DFT results

Formula, Space group, Case, Theory, Remark, Result, lab value
cubic GaN, -, -, HSE06+BSE, -, refractive index at 589 nm with excitons 2.470, "refractive index 2.5 (zincblende, at 413 nm)"
Sc₃As₂S, -, "(010) film, about 8 Å thick", GGA-PBEsol, -, density of states within about 0.2 eV of the Fermi level 0.283 states/eV per atom, -
monoclinic NbDyO₄, C2/c, "(0 1 0) slab, 5.5 Å film", GGA-PBEsol, -, mean distance to the nearest neighbour 1.904 Å; distance between the film's outermost nuclei 4.619 Å; shortest distance between two atoms 1.836 Å, -
tetragonal MoCu₂Se₄, P4̄2m, -, rev-vdW-DF2, -, volume 23.6 Å³/atom, -
rhombohedral Al₄InAs₄Sb, R3m, -, DFT-LDA, -, mean electron effective mass 0.07 m_e, -
tetragonal AgCuPt₄, I4̄m2, -, r²SCAN, doubtful, density of states within about 0.4 eV of the Fermi level 0.353 states/eV per atom, -
PdAu, -, "(100) film, about 9 Å thick ({0001} on the underlying hexagonal axes)", r²SCAN, -, density of states within about 0.2 eV of the Fermi level 0.728 states/eV per atom, -
Sc3GeS2, P-3m1, "(11-20) surface, 3.7 Å film", DFT-LDA, -, density of states within about 0.2 eV of the Fermi level 0.525 states/eV per atom, -
hexagonal Ga₃PtMg₃Ge₂, P6̄2m, "(101̄0) slab, 11.7 Å film", r²SCAN, -, work function 3.80 eV, -
orthorhombic MoSTe, Pmmn, "sheet, 2 layers", sX-LDA, -, calculated smallest direct gap 1.338 eV, -
monoclinic Cs₈S₂TeSe, C2/m, -, GGA-PBEsol, doubtful: it relaxed to a cell whose proportions differ from the given one's by over 8%, hole mass (harmonic mean over directions) 2.032 m_e; shear modulus (Hill average) 5.15 GPa; Young's modulus (Hill average) 13.76 GPa; highest zone-centre vibration of the computed cell 152.8 cm⁻¹; energy of mixing from Cs4SSe and Cs4STe in the R-3m structure 1.325 meV/atom; Poisson's ratio (Hill average) 0.335, -
tetragonal FeRu₃Sc₄, I4/mmm, "(1 0 0) slab, 4.5 Å film", GGA-PBEsol, -, surface energy 1.79 J/m2, -